First-principles data

[rev-vdW-DF2] ordered W0.5Mo0.5O3 (P21/m), +2% (001) biaxial strain: calculated band gap = 1.49 eV
[PET-OMat-S (machine-learned potential)] PbSi3C3Sn (Cm) (remark: without LO-TO splitting): top optical phonon = 863 cm⁻¹
[PBE+D3] potassium calcium iodide (P4/mbm): calculated band gap = 3.67 eV
[PBEsol] RhPtCuAl3 (Pmmm): energy of formation = -0.44 eV per atom
[PBE] MoZrCrN3 (P3m1) (remark: not the ground state): volume = 10.4 Å³ per atom
[r²SCAN] palladium hydride (Fm-3m), +1.6% (001) biaxial strain, out-of-plane dimension fixed: density of states within about 0.2 eV of the Fermi level = 0.236 states/eV per atom, mean Fermi velocity = 7.735 10⁵ m/s, energy relative to the unstrained cell = 4.864 meV/atom, mean in-plane stress, positive in tension = 5.628 GPa
[PBEsol] LaPdCu4 (R3m), external pressure of 3 GPa: density of states within about 0.2 eV of the Fermi level = 0.498 states/eV per atom
[LDA] Na2O (Pnma), +2% uniaxial strain along [100] (remark: doubtful: it includes the strain energy of another functional's geometry): energy relative to the unstrained cell = 5.838 meV/atom
[PET-OMat-S (machine-learned potential)] Ge2Si (C2/m): lowest optical phonon at the zone centre (negative if imaginary) = 88.53 cm⁻¹
[PBE] Pt (Fm-3m): bulk modulus = 250 GPa [observed: bulk modulus 278.3 GPa (fcc)]
[rSCAN] ZrTa2NbN4 (Cmmm) (remark: doubtful: it includes the strain energy of another functional's geometry): energy of formation = -1.31 eV per atom
[LDA] Te8Se (C2): volume = 31.1 Å³ per atom
[optB88-vdW] CdPbTe2 (P3m1) (remark: doubtful: it includes the strain energy of another functional's geometry): energy of formation = -0.39 eV per atom
[PBE] CoPd3GeSi3 (Pm), external pressure of 4 GPa: volume = 14.2 Å³ per atom
[PBE] silicon dicarbide (P-3m1), +1% (0001) biaxial strain, out-of-plane dimension fixed: calculated smallest direct gap = 2.208 eV
[PET-MAD-S 1.6 (machine-learned potential)] VW2SiGe5 (Cm): volume = 14.5 Å³ per atom